Simulation summary

Crystal	Symmetry	Case	Functional	Remark	Result
tantalum at the Σ27 (115)[1-10] symmetric tilt grain boundary in fcc Cu	-	solute coverage of 1.0 nm⁻²	r2SCAN	this method missed its lab check; may depend on the cell's size	most negative segregation energy among the sites, from the most stable site in bulk Cu (negative = attractive) -0.57 eV
interstitial O near the interface of amorphous HfO2 on amorphous InGaZnO4	-	0.0 Å into the amorphous HfO2 from interface 1, bonded to 2 O at charge +2, bonded to 1 Ga + 1 Hf + 1 Zn at charge -2	HSE06	one site in one model; one charge is only metastable; includes a wider rearrangement of the stack; the defect moves or rebonds away from this site; this method missed its lab check	trap energy E_T − E_V for the 0/-1 transition, with respect to the a-InGaZnO4 valence band 3.12 eV; E_c − E(0/-1), amorphous InGaZnO4 -0.50 eV; trap energy E_T − E_V for the 0/-1 transition, with respect to the a-HfO2 valence band 2.86 eV; E_c − E(0/-1), amorphous HfO2 2.70 eV
H penetration TS at Ti5Si3(0001) (Si/Ti-terminated)	-	10.4 H nm⁻² adsorbed layer with 5 atoms per cell, most weakly bound atom, between its lowest-energy site at depth 0 to 2.15 Å and that at depth 2.15 to 4.3 Å, other atoms of the layer left on the surface	rev-vdW-DF2	-	height h of H above the top atoms of the bare surface -2.65 Å; shortest H–Ti distance 1.84 Å; distance between H and its nearest H neighbour in the adsorbed layer 3.12 Å; Bader effective charge of H -0.71 e
a single Mn adatom on Nb(110)	-	-	transition-state theory on r²SCAN+rVV10	this method missed its lab check on barriers	adatom hop rate per path along the easy diffusion direction at 25 °C 4.7e+08 s⁻¹; adatom hop rate per path along the easy diffusion direction at 100 °C 2.6e+09 s⁻¹; adatom hop rate per path along the easy diffusion direction at 250 °C 1.8e+10 s⁻¹; adatom hop rate per path along the easy diffusion direction at 400 °C 5.2e+10 s⁻¹
Mg/Nb co-substituted Pca2₁ HfO2 (Mg on 3.12% of cation sites, Nb on 6.25% of cation sites)	-	σ = 0, Hf29Nb2MgO64 SQS (one configuration), homogeneous P reversal through Pbcm, O anions traversing the metal planes	r²SCAN+rVV10	-	mean anion displacement relative to the cations 0.693 Å; path-averaged Z* per anion -2.03 e
amorphous SiOₓ with x = 1.75 (modelled as Si40O70)	-	reaction Si-Si + HCl → Si-Cl + H-Si of one molecule with one Si-Si bond, at the bond with the lowest transition state found	rev-vdW-DF2 on r²SCAN+rVV10 geometries	barely checked against measurements; the glass is a bond-switching model; probably about 0.2 eV too low, to judge by coupled cluster on molecules	activation energy E_a from the lowest-energy pre-reaction state at the bond 1.50 eV
WZ Al0.75Y0.25N(0001) between (0001)-oriented hafnium plates with no voltage across them	-	8 cation planes thick, ordered alloy, zigzag chains of the rarer cation, strained hcp Hf (film lattice), single domain, planes indexed from the interface at the tail of the polarization arrow	r²SCAN+rVV10	not checked against measurements; the electrode is strained by up to 5.0%; an interface reacted	Bader charge averaged over the cations in cation plane 1 1.13 e; Bader charge averaged over the cations in cation plane 2 2.26 e; Bader charge averaged over the cations in cation plane 3 2.28 e; Bader charge averaged over the cations in cation plane 4 2.28 e; Bader charge averaged over the cations in cation plane 5 2.28 e; Bader charge averaged over the cations in cation plane 6 2.28 e
hydroxylated α-cristobalite SiO2(101) (single silanols, 4.9 OH/nm²)	-	gain peak (mostly the O-H stretch of weakly hydrogen-bonded OH bonded to Si; the 2nd highest in wavenumber of 3 such) in the infrared difference spectrum (after less before, reacting groups only, field normal to the surface, 20 cm-1 line width) of the step Zr-O-H* + HfCl4 → Zr-O-HfCl3* + HCl (earlier: ZrCl4 binds at O-H and loses Cl as HCl, then H2O replaces the grafted group's Cl with OH, releasing HCl (three times)), 1.6 nm² supercell	r²SCAN+rVV10	such values missed their lab check in r2SCAN+rVV10; the product may have lower forms	vibrational frequency in the harmonic approximation 3694 cm-1
adsorbed AlH(CH3)2 on the aluminum-terminated (110) surface of Al3Ti already bearing 3.6 N(CH3)2 per square nanometer	-	1.4 nm² surface supercell	r²SCAN+rVV10//rev-vdW-DF2	the same calculation in rev-vdW-DF2 missed its lab check on clean surfaces; the layer rearranges into a higher form than its reference, and a lower one may exist; an adsorbed state may be short-lived; it may split as it lands; it binds differently on the clean surface	shift in adsorption energy vs. the clean surface (positive if weaker) 0.43 eV
perovskite SrZrO3 with 1 substitutional Sc_Zr and 1 interstitial H in 8 formula units	-	lowest-energy configuration found, zero stress, space group P1, pseudocubic axes a ≤ b ≤ c, single-domain response at 0 K and constant strain	r²SCAN+rVV10 with PBEsol's Born charges and ε∞	this method missed its lab check; the cell is polar, so this may be a frozen ferroelectric's response	mean static dielectric constant ε_0 31.5; static dielectric constant along a 28.9; static dielectric tensor component ε_bb 30.9; static dielectric constant along c 34.8
Nb on Hf's site near the interface of amorphous HfO2 on amorphous SiO2	-	0.2 Å into the amorphous HfO2 from interface 2, at a site bonded to 7 O	HISS	one site in one model; not converged with the cell's size; the same calculation in HSE06 missed its lab check	effective correlation energy U for defect charge q = 0 1.33 eV; effective correlation energy U for defect charge q = -1 0.52 eV
the reaction Ir(cyclo[CCHCHCHCH])(C2H4)2* → Ir(C2H4)2* + cyclo[CCHCHCHCH]* on Ir(211)	-	-	harmonic transition-state theory on r²SCAN+rVV10//rev-vdW-DF2	the same calculation in rev-vdW-DF2 missed its lab check on barriers; an adsorbate's ring lies on the surface, and has nearly left its metal; the barrier may be too low, as DFT didn't follow the whole path	log10(k_1/s⁻¹), forward step, T = 200 °C 5.4; log10(k_1/s⁻¹), forward step, T = 300 °C 6.6; log10(k_1/s⁻¹), forward step, T = 400 °C 7.5
As_2O≡Ga• centre near the interface of Al2O3 on Ga-terminated GaAs(001)	-	0.5 Å into the GaAs from interface 2, the lower cation-terminated (001) face of GaAs against Al2O3, total charge 0, reaction: Ga• + HF → Ga-F + H	LC-ωPBE	one path at one site in one model; not checked against measurements	total-energy change from separated reactants to separated products 0.22 eV
W2C	No. 162	dissolved Mg, Δμ_i ≤ 0 and vacancy E_f ≥ 0 as the only bounds on the rich limits, no limits from other compounds	optB86b-vdW on r²SCAN geometries	the same calculation in r2SCAN missed its lab check	equilibrium E_a for W-vacancy-assisted diffusion from the ground-state site, W-rich 4.73 eV; equilibrium E_a for W-vacancy-assisted diffusion from the ground-state site, C-rich 4.65 eV
monoclinic HfO2	No. 14	Si-for-Hf substitution complexed with a Si-for-Hf substitution (Si_Hf–Si_Hf), ground-state configuration in each charge state	r2SCAN	not checked against measurements	(2-/0) transition level above the valence band 4.09 eV; ∂(ε(0/-2) − E_VBM)/∂P 28 meV/GPa; linear pressure coefficient of E_CBM − ε(0/-2) -23 meV/GPa
reaction Ni(dmap)2* → Ni(CH3N(CH3)CHCH(CH3)O)(dmap)* + H* on Ni/Si-terminated NiSi(111) precovered with 7.8 Ni per nm²	-	1.54 nm² cell, dmap: 1-dimethylamino-2-propoxide	optB88-vdW//rev-vdW-DF2	the same calculation in rev-vdW-DF2 missed its lab check on clean surfaces' barriers	reaction barrier measured from the adsorbed reactant 1.70 eV; energy of the activated complex relative to the reactant in the gas phase -1.77 eV
interstitial O at the interfaces of SiO2 with both polar surfaces of 4H-SiC	-	0.3 Å inside 4H-SiC at interface 1 with SiO2 (Si face, (0001)), bonds to 1 C plus 1 Si in the 0 charge state and to 4 Si in the -2 charge state	TASK	one site in one model; a metastable level in HSE06; its depth differs with its charge; the same calculation in HSE06 missed its lab check	-1/-2 trap level above the valence band edge of 4H-SiC 0.74 eV
Si-site Cu at the coincidence heterointerface of CoSi2(111) (Si termination) with TaN(0001) (WC prototype, N termination)	-	substitution at the most compressed Si site, coverage one solute per 0.86 nm², 7 and 12 surface cells matched, relative rotation 10.9°, TaN strained -2.2% and -2.2%	r2SCAN	not checked against measurements; an idealized interface, with no sites tried inside the TaN; a lower structure may exist; the clean interface may be only metastable	ΔE_seg from a substitutional site in bulk CoSi2 (negative = attractive) -0.03 eV
outward fluorine transport at the (10-11)-oriented ruthenium surface	-	F areal density 1.5 nm⁻², from the energetically preferred site 2.15–4.3 Å below the surface to that in the top 2.15 Å	BEEF-vdW on rescaled rev-vdW-DF2 geometries	not checked against measurements; metastable, as a structure with a displaced host atom lies lower; the saddle leads to a state with a displaced host atom	overall activation energy (no ZPE) 0.54 eV
Ca and Si co-doped wurtzite Al0.67Sc0.33N (8.33% and 8.33% of cation sites, respectively)	-	zero stress, single Al24Sc16Si4Ca4N48 SQS, homogeneous polarization switching via the nonpolar h-BN-like phase	PBEsol	the same calculation in r2SCAN+rVV10 missed its lab check; real films switch at far lower fields	intrinsic E_c from the steepest slope of the path (forward) 11.2 MV/cm; E_c (intrinsic, max. path slope, backward) 10.2 MV/cm
near-interface H interstitial in Si2N2O/Si(001)	-	1.3 Å on the Si side of interface 2, coordinated by 2 Si at charge +1 and by 1 Si at charge -1	HSE06	one site in one model; a metastable level; this method missed its lab check	trap energy E_T − E_V for the 0/-1 transition, with respect to the a-Si2N2O valence band 2.35 eV; E_c − E(0/-1), amorphous Si2N2O 2.66 eV
reaction 1/2 [ScBr3]2(g) + 5/2 SiH3N(CH3)2(g) → ScSi(s) + 5/2 CH3NCH2(g) + 3/2 SiBr2(g) + 5 H2(g)	-	-	r²SCAN+rVV10//rev-vdW-DF2	this method missed its lab check, putting depositions too far uphill	electronic energy of reaction 7.87 eV; Gibbs free energy of reaction at 200 °C and 1 bar partial pressure of each gas 3.57 eV; Gibbs free energy of reaction at 300 °C and 1 bar partial pressure of each gas 2.82 eV; Gibbs free energy of reaction at 400 °C and 1 bar partial pressure of each gas 2.06 eV
Si dangling bond back-bonded to two Si and one O near the HfO2/Si(001) interface	-	0.4 Å into the Si from interface 1, the upper (001) face of Si against HfO2, total charge -1, reaction: Si-H → H in one of that atom's back bonds	HISS + transition-state theory with a kT/h prefactor	one path at one site in one model; a carrier stays in the bands, so the reacting atoms have another charge; the same calculation in HSE06 missed its lab check	log10(k_forward [s⁻¹]), ZPE included, at 125 °C -13.6; log10(k_forward [s⁻¹]), ZPE included, at 400 °C -2.5
gas-phase ligand-exchange reaction BH(CH3)2 + SiH4 → BH2CH3 + SiH3CH3	-	-	CCSD(T)//ωB97X-D3(BJ)	not checked against measurements	enthalpy change of the reaction at 298 K 13.9 kJ/mol
Ta(CH3OH)(CH3O)3(NH2) adsorbed on N-terminated ε-TaN(10-11)	-	-	rev-vdW-DF2	this method missed its lab check	formation energy with Ta(s), CH4(g), H2O(g), NH3(g) and H2(g) as reference species -3.00 eV
H_i defect in amorphous In-Ge oxide, cation ratio In:Ge = 5:1	-	realization no. 1 of the 155-atom cell, electron chemical potential at the CBM, atomic reference ½H2	DD-PBE0	a learned potential made the glass; the activation energy is too high, to judge by measurements on In-Ga-Zn oxides	sum of the lowest formation energy and the long-range migration barrier, charge +1 0.17 eV
NiSi2(111)/TiN(111) coincidence interface with Si and N terminations respectively, C on a Si site	-	solute on an Si site 0.6 Å from the interface, one per 0.88 nm², 7:12 cell match, 10.9° rotation, TiN strain -2.8% and -2.8%	r2SCAN	not checked against measurements; an idealized interface, with no sites tried inside the TiN	segregation energy from its most stable form, off the lattice sites beside an empty Si site, in bulk NiSi2 (negative if bound) -1.39 eV
tantalum-doped rutile GeO2 (P42/mnm), 6.25% Ge-site substitution, 2.2×10²¹ cm⁻³	-	periodically repeated neutral dopants, lattice constants fixed at the undoped r2SCAN values, no SOC	TASK on r²SCAN geometries	the same calculation in HSE06 missed its lab check; other states lie between the host-like edges	calculated shift in bandgap energy from the undoped to the doped crystal (host-like band edges) 0.315 eV
ZrSiO4	I41/amd	N on O's site, net spin 0 μB at charge +5 and 1 μB at charge +4, in a metastable form at charge +4	HSE06	it has rearranged away from the named sites; the same atoms are lower as another defect; a lower electronic state was found; an unsure charge correction; such energies were too low in their lab check	vertical emission energy for radiative capture of an electron by the defect in charge state +5 3.80 eV; vertical optical ionization energy, hole to the valence band, initial charge state +5 2.65 eV
strontium interstitial in amorphous AlN	-	net charge +2, Fermi energy at midgap, cell average over ground-state sites	DD-PBE0 on r²SCAN geometries	not checked against measurements; a learned potential made the glass; the glass settled further in some cells	solution energy relative to an isolated Sr atom -1.72 eV
diamond-cubic Ge	Fd-3m	In on Ge's site next to a vacancy of Ge, at the measured lattice, charge -2, spin 1/2, about C2h symmetry, nucleus: Ge with 4 Ge at 2.45 to 2.48 Å, 4.16 Å from the atom with the most spin, mean of 4 alike	HSE06	probably depends on the cell's size; sensitive to the k-mesh; the isotropic part lacks core polarization	isotropic ⁷³Ge hyperfine constant -2.13 MHz; anisotropic ⁷³Ge hyperfine coupling constant b (A∥ = a + 2b) -0.74 MHz
Ti diffusion along the Σ3 (112)[1-10] symmetric tilt grain boundary in bcc Mo	-	-	RPBE	the same calculation in r2SCAN missed its lab check	activation enthalpy of diffusion in the [1-10] direction, including any defect formation enthalpy 3.76 eV; activation enthalpy of diffusion in the [11-1] direction, including any defect formation enthalpy 3.63 eV; change in diffusion activation energy from bulk to boundary (direction of lowest activation energy) -0.46 eV; ΔQ + E_seg for the direction of lowest activation energy, with ΔQ = Q_gb − Q_bulk -0.35 eV